Al3 Cu2 Rh1 (space group Cmmm, No. 65) by BLYP -> density of states within about 0.2 eV of the Fermi level 0.239 states/eV per atom
Cs1 Hg1 Li1 Te2 (space group I4̄m2, No. 119) by PBEsol -> elastic Debye temperature 144.8 K